Computed values

Mg₃Ni₈Sn [R3m] by r²SCAN => tin electric field gradient (V_zz) 1.60 ×10²¹ V/m², quadrupole asymmetry parameter for tin 0.00
MnPd3Al [Cmcm] by r²SCAN => density of states at the Fermi energy 0.40 per eV per atom
LaPtP [P6₃/mmc] by r²SCAN => perceptual lightness L* 67, a* -2, b* (CIELAB color) 1, chroma (C*_ab) 2
CaAg(SeO₄)₂ [C2/m] by r²SCAN => average volume per atom 14.8 Å3/atom
Fe₅(TeO₃)₆Cl₂ [P1] by r2SCAN+U+rVV10 => average Bader volume of Fe 8.0 Å3, average Bader volume of Te 16.9 Å3, average Bader volume of Cl 25.4 Å3, average Bader volume of O 13.4 Å3
Sb2TeS5 [Cmcm] by r2SCAN+rVV10 => density-of-states mass m_d* for holes 1.4 m0, effective density of states at the valence band edge at room temperature 4.2e+19 per cm³, energy spacing of the two uppermost valence bands 0.00 eV
CsSr2PaS5 [Immm] by r2SCAN+rVV10 shifted to the HSE06 gap => theoretical E_onset − E_g 0.14 eV, photon energy hν at the 10 per micron onset of direct absorption 3.10 eV, α_dir(589 nm) 0.00 per μm, ideal PCE at 0.5 μm absorber thickness (direct transitions only) 8.8 %
LaYAu2Si2 [P-3m1] by r²SCAN => first-neighbor distance r(Au–Si) 2.49 Å, first-neighbor distance r(Y–Au) 3.11 Å, first-neighbor distance r(La–Si) 3.26 Å